Simulation summary

| Compound | Case | Method | Remark | Activation barrier (from an intermediate) [eV] | Transition-state energy (relative to the separated reactants) [eV] | Reverse barrier (from an intermediate) [eV] | Overall barrier (largest rise from any state to a later one, desorption included) [eV] |
|---|---|---|---|---|---|---|---|
| α-cristobalite SiO<sub>2</sub>(101) with a single-silanol density of 4.9 nm⁻² | reaction O-H* + SiH2(NMe2)2 → O-SiH2(NMe2)* + HNMe2 (first ligand exchange), 1.63 nm² supercell | r2SCAN+rVV10 | this method missed its lab check on barriers; other bonds change too; the saddle may be that of another motion | 0.63 | -0.68 | 1.35 | 1.12 |